First-principles data

Q: What does rev-vdW-DF2 give for rhombohedral Bi2S2Se (R-3m)?
A: The lowest optical phonon at the zone centre (negative if imaginary) is 44.40 cm⁻¹.

Q: What does r2SCAN+rVV10 give for 1T-GeTe2?
A: The lowest optical phonon at the zone centre (negative if imaginary) is 110.0 cm⁻¹.

Q: What does HSE03 give for trigonal La2CaTe3 (P-3m1)?
A: The lowest optical phonon at the zone centre (negative if imaginary) is 71.18 cm⁻¹.

Q: What does r2SCAN+D3(BJ) give for trigonal ordered W0.75Mo0.25S0.75Se1.25 (P3m1) (-1% biaxial strain in the (0001) plane)?
A: The lowest optical phonon at the zone centre (negative if imaginary) is 16.92 cm⁻¹.

Q: What does r2SCAN meta-GGA give for tetragonal RuIrLa4Ca4 (I4/mmm)?
A: The lowest optical phonon at the zone centre (negative if imaginary) is -46.44 cm⁻¹.

Q: What does DFT (PBEsol) give for monoclinic K4HClBr2 (P2/m) (+0.75% biaxial strain in the (001) plane)?
A: The lowest optical phonon at the zone centre (negative if imaginary) is 44.94 cm⁻¹, the mean electronic relative permittivity is 2.608 and the long-wavelength refractive index (mean over directions) is 1.615.

Q: What does HISS give for NaO3 (P21) (remark: doubtful: it relaxed to a cell whose proportions differ from the given one's by over 8%)?
A: The lowest optical phonon at the zone centre (negative if imaginary) is -282.0 cm⁻¹.

Task: estimate the DFT (PBEsol) result for orthorhombic Fe2Mn (Cmcm) (-2.4% biaxial strain in the (100) plane).
Answer: lowest optical phonon at the zone centre (negative if imaginary) 179.6 cm⁻¹